First-principles data

HSE06+D3 run on H3 In2 O6 Tl1 (space group Pmn2_1) finished: net magnetic moment μ = 0.00 Bohr magnetons per atom
r²SCAN run on Cs2 S8 Ta3 Te4 W3 (space group Pmm2) finished: net magnetic moment μ = 0.00 Bohr magnetons per atom
r²SCAN run on Pa1 Pt3 (space group Pm-3m) finished: E_f = -0.92 eV per atom
r²SCAN run on H2 S2 Zn1 (space group Fdd2) finished: volumetric mass density = 2.60 g/cm^3, energy relative to competing phases = 9 meV atom⁻¹, cohesive energy per atom = 2.90 eV per atom
r2SCAN+U run on B7 Cu3 O12 (space group F-43c) finished: modulus of rigidity = 46 GPa, modulus of elasticity in tension = 121 GPa
r²SCAN run on Au3 Na2 O8 Si4 (space group P6/mmm) finished: volumetric mass density = 4.95 g/cm^3, energy relative to competing phases = 107 meV atom⁻¹, cohesive energy per atom = 5.32 eV per atom, DOS at the Fermi level = 0.11 per eV per atom
PBEsol run on WSi2 (tungsten silicide) (space group C2/m) finished: modulus of rigidity = 179 GPa, modulus of elasticity in tension = 427 GPa; vs experiment: WSi2 (I4/mmm): shear modulus = 204 GPa, Young's modulus = 468 GPa
r²SCAN run on As3 Bi2 O12 Sb3 (space group P-1) finished: modulus of rigidity = 16 GPa, modulus of elasticity in tension = 39 GPa
r²SCAN run on Al12 Ba1 Cd4 S21 (space group Fmm2) finished: modulus of rigidity = 22 GPa, modulus of elasticity in tension = 55 GPa
r²SCAN run on Ca1 O6 Pb2 Sr1 (space group Pmn2_1), neutral vacant O site, μ_O at the O-rich limit finished: energy of formation = 2.00 eV
r²SCAN run on Sc3C2 (space group C2/m) finished: modulus of rigidity = 72 GPa, modulus of elasticity in tension = 177 GPa
r²SCAN run on As1 Be2 Ge2 P3 (space group C2) finished: volumetric mass density = 3.81 g/cm^3, energy relative to competing phases = 4 meV atom⁻¹, cohesive energy per atom = 3.86 eV per atom
r2SCAN+rVV10 run on Cu1 Hf1 In1 S4 (space group Imma) finished: volumetric mass density = 5.66 g/cm^3, energy relative to competing phases = 16 meV atom⁻¹, cohesive energy per atom = 4.80 eV per atom
r²SCAN run on Ca2 N9 Sr1 Zr6 (space group C2/m) finished: modulus of rigidity = 141 GPa, modulus of elasticity in tension = 340 GPa
r²SCAN run on Pa1 Se1 Si1 (space group I4/mmm) finished: volumetric mass density = 8.75 g/cm^3, energy relative to competing phases = -26 meV atom⁻¹, cohesive energy per atom = 5.63 eV per atom, DOS at the Fermi level = 0.86 per eV per atom
r²SCAN run on C4 Mo1 W3 (space group P6_3/mmc), Cu in dilute solid solution finished: E_sol(Cu) = 1.20 eV, E_sol(Cu) at the solubility limit = 1.20 eV, Cu-induced volume change per dopant atom = -2.1 Å^3, heat of solution at saturation minus that from the element = 0.00 eV
HSE06+D3 run on CuBe2AlTe4 (space group I-42m) finished: cell volume per atom = 23.7 Å^3/atom
r²SCAN run on Ga1 Mo1 Si1 (space group Fdd2) finished: volumetric mass density = 7.52 g/cm^3, energy relative to competing phases = 74 meV atom⁻¹, cohesive energy per atom = 4.64 eV per atom, DOS at the Fermi level = 0.51 per eV per atom
r²SCAN run on Cl1 I2 La1 (space group I4/m), (1 1 0) face finished: ionization potential (IP) = 6.79 eV
r²SCAN run on As33 Ga38 (space group P31m), (10-10) face (remark: on the second side of (10−10), nearest to As and Ga) finished: H2 dissociation barrier starting from the gas-phase molecule at the r2SCAN level = 0.17 eV, H2 dissociation TS energy (r2SCAN) = 0.17 eV
HSE06 run on Cu3In5Sb2S6 (space group I-43m) finished: calculated direct gap E_g^dir = 0.97 eV, calculated fundamental gap including spin–orbit effects = 0.92 eV
r²SCAN run on Al31 S30 Te18 V1 (space group P1) finished: compression modulus = 30 GPa
PBEsol run on Y4Cd3F18 (space group I-43m) finished: volumetric mass density = 5.67 g/cm^3
r²SCAN run on B1 Pt2 Y1 (space group P6_222), (11-23) face finished: γ_surf = 1.94 J m⁻²
r²SCAN run on Ge1 Mg6 Se8 (space group Fm-3m) finished: net magnetic moment μ = 0.00 Bohr magnetons per atom
r2SCAN+rVV10 run on As1 Ba4 Hf1 S23 Sc7 Zr4 (space group P1), neutral vacant S site finished: ΔM_tot per vacancy = 0.00 μ_B
r²SCAN run on Cs1 Ga1 S3 (space group P2_1/c) finished: volumetric mass density = 3.32 g/cm^3, energy relative to competing phases = 7 meV atom⁻¹, cohesive energy per atom = 3.46 eV per atom
r2SCAN+rVV10 run on H2TeO4 (metatelluric acid) (space group P2_1/c), (1 0 0) face finished: ionization potential (IP) = 8.04 eV
r2SCAN+rVV10 run on CsCuUTeSe2 (space group Cmcm) finished: maximum local moment m_max = 2.05 μ_B, J_s = 0.00 T, ferromagnetic stabilization energy relative to the lowest competing magnetic order = -3 meV per magnetic atom
r²SCAN run on Gd2 O2 Se2 V1 (space group R-3m), (01-15) face finished: γ_surf = 0.67 J m⁻²
r2SCAN+U run on Al1 Ca1 Ce1 O6 Si1 (space group R3), H interstitial finished: relaxation volume of one H interstitial = 7.0 Å^3, H-induced change in net cell magnetic moment (one atom added) = -1.32 μ_B
r2SCAN+rVV10 run on Li2Ca5(CO3)6·2H2O (space group P21/c), (100) surface finished: semi-local DFT electron affinity (EA) = 0.76 eV, ionisation potential from a semi-local functional = 5.97 eV